Computed values

crystal & theory & remark & dissociation energy (T = 0 K) [eV] \\
\hline
gas-phase fragmentation of the AlBrI2⁻ anion to AlI2⁻ and atomic bromine & ωB97M-V//ωB97X-D3(BJ) & not checked against measurements & 2.96 \\